At the ωB97X-D3(BJ) level, gaseous GeH3(NH2)⁺ (doublet, cation of: aminogermane) shows a shortest Ge-H distance (center to ligand) of 1.517 Å, a longest Ge-H distance (center to ligand) of 1.524 Å, a Ge-N distance of 1.978 Å, a smallest H-Ge-H angle of 116 degrees, a largest H-Ge-H angle of 118 degrees and a smallest H-Ge-N angle of 98 degrees. At the ωB97X-D3(BJ) level, gaseous GeH(SiH3)⁺ (doublet, rearranged, cation of: hydrido(silyl)germanium) shows a shortest Ge-H distance of 1.989 Å and a Ge-Si distance of 2.677 Å.